Q: What does DD-r²SCANH give for the point defect Ca_Mg in tetragonal MnMgRb2F6 (#123) (substitution level 1/4) (remark: not the ground state)?
A: The calculated largest eigenvalue gap in the neighborhood of the Fermi level is 8.391 eV, the calculated E_LUMO − E_HOMO is 8.391 eV, the total magnetic moment per cell is 20 μ_B and the largest on-site spin moment is 4.485 μ_B.

Q: What does HSE06 give for the point defect Br_Te in kotulskite (palladium monotelluride) (substitution level 1/16)?
A: The energy of substitution is 0.44 eV.

Task: estimate the rev-vdW-DF2 result for a (110)-oriented surface of tetragonal Ag2TiHf (#99) (7.1 Å slab).
Answer: density of electronic states g(E) within roughly 0.2 eV on either side of the Fermi level 1.087 states/eV per atom

Task: estimate the r²SCAN-L result for a (100)-oriented surface of tetragonal Zn3Pd (#139) (9.2 Å slab).
Answer: E_vac − E_F 4.40 eV

Task: estimate the PET-OMat-S+D3(BJ) (machine-learned potential) result for the point defect V_Be× in trigonal Be2MgP2 (#164) (45-atom supercell, referenced to the pure elements).
Answer: defect formation energy 1.96 eV

Q: What does HSE06 give for a (100)-oriented surface of orthorhombic BaZnO2 (barium zincate) (#62) (9.0 Å slab)?
A: The average nearest-neighbor distance is 2.051 angstrom, the slab thickness between the outermost nuclei is 7.703 angstrom and the shortest interatomic distance d_min is 1.813 angstrom.

Q: What does PBEsol give for the point defect Al_B in orthorhombic TiB (titanium monoboride) (#62) (substitution level 1/16)?
A: The density of electronic states g(E) within roughly 0.4 eV on either side of the Fermi level is 0.543 states/eV per atom.

Q: What does DD-r²SCANH+SOC give for the point defect V_O× (next to 1 Hf, 1 Ti and 1 Zr) in monoclinic TiZr2HfO8 (#12) (cell size N_atoms = 36)?
A: The calculated largest eigenvalue gap in the neighborhood of the Fermi level is 3.184 eV and the calculated E_LUMO − E_HOMO is 1.578 eV.